DFT results

NiV<sub>2</sub>Cl<sub>6</sub> (R-3, no. 148) was studied in r2SCAN+U, where its modulus of elasticity in shear equals 11 GPa and its elastic modulus (E) equals 27 GPa.